Calculated properties

amorphous InGaZnO4, H atom (neighbours Ga at 1.66 Å (which has 3 O), Zn at 1.96 Å (2 O), Zn at 2.04 Å (4 O); nearest O at 2.66 and 2.67 Å) at an O vacancy holding one H (charge 0; as H on metal; the missing O was bonded to 1 Ga and 2 Zn; nearest metals Zn at 1.9 Å, Ga at 1.9 Å, Zn at 2.2 Å, Ga at 2.8 Å and Zn at 2.9 Å) | r²SCAN (remark: not checked against measurements; a learned potential made the glass; the structure isn't a minimum in HSE06; this form is never the stable one in HSE06) | ¹H a_iso: 55.2 MHz | smallest-magnitude principal value of the ¹H hyperfine tensor: 49.1 MHz | principal value of A(¹H) with the second-largest magnitude: 49.9 MHz | strongest principal hyperfine coupling to the hydrogen-1 nucleus: 66.4 MHz